DFT results

HSE06 run on InAgTeSe (space group Pc) finished: calculated VBM–CBM gap = 1.09 eV
HSE06 run on NiCoTiZrGe2 (space group Pm) finished: calculated VBM–CBM gap = 0.00 eV
HSE06 run on Ga3Rh2IrFe3Ti2Hf (space group Cm) finished: calculated VBM–CBM gap = 0.92 eV
HSE06 run on SnNiPdTi (space group F-43m) finished: calculated VBM–CBM gap = 0.00 eV
HSEsol run on Pd3Sb2 (space group Ibam), (010) surface, 5.4 Å film finished: calculated VBM–CBM gap = 0.00 eV
LDA run on (11-20) Na2K3RbAs2 surface (space group P3m1), 13.3 Å slab finished: calculated VBM–CBM gap = 0.00 eV
HLE16 run on Ge4SeS3 (space group Pm) finished: calculated VBM–CBM gap = 0.41 eV
PBEsol run on (100) NbTa7 surface (space group I4/mmm), 4.6 Å slab finished: calculated VBM–CBM gap = 0.00 eV